Simulation summary

## intermetallic Sr$_{2}$AgAu$_{2}$ [Immm]
r2SCAN results
Sr 4d projected DOS at the Fermi level (states/eV per Sr atom): 0.57
Ag 4d projected DOS at the Fermi level (states/eV per Ag atom): 0.034
Au 5d projected DOS at the Fermi level (states/eV per Au atom): 0.048

## calcium palladium phosphide Ca$_{2}$Pd$_{3}$P$_{3}$ [Immm]
r2SCAN results
Ca 3d projected DOS at the Fermi level (states/eV per Ca atom): 0.15
Pd 4d projected DOS at the Fermi level (states/eV per Pd atom): 0.25
P 3p projected DOS at the Fermi level (states/eV per P atom): 0.27